{"formula": "initially bare α-MoO3(010), after adsorbing 3.1 HBr per nm²", "case": "1.29 nm² cell", "xc": "r2SCAN+rVV10", "remark": "a rebuilt layer, which a real surface needn't reach; from a provisional projection; the slab may be too thin", "mean ICOHP for H-O pairs where the added H binds to 1 O [eV]": -9.31, "⟨ICOBI⟩(H–O), added H, CN_O = 1": 0.71}
{"formula": "initially bare anatase TiO2(001), after adsorbing 0.8 HCl per nm²", "case": "1.28 nm² cell", "xc": "r2SCAN+rVV10", "remark": "a rebuilt layer, which a real surface needn't reach; from a provisional projection; the starting surface has a lower form", "mean ICOHP for H-O pairs where the added H binds to 1 O [eV]": -9.24, "⟨ICOBI⟩(H–O), added H, CN_O = 1": 0.70}
{"formula": "hydroxylated bixbyite Y2O3(111), with 3.1 bridging OH per nm², after adsorbing 4.1 HCl per nm²", "case": "1.94 nm² cell", "xc": "r2SCAN+rVV10", "remark": "a rebuilt layer, which a real surface needn't reach; from a provisional projection", "mean ICOHP for H-O pairs where the added H binds to 1 O [eV]": -9.19, "⟨ICOBI⟩(H–O), added H, CN_O = 1": 0.77}